First-principles data

Q: What does PBE give for LiMgZnMn3O8 (R3m) (remark: doubtful: it includes the strain energy of another functional's geometry)?
A: The excess enthalpy over a mechanical mixture of R3m LiMg2Mn3O8 and R3m LiZn2Mn3O8 is -17.39 meV/atom.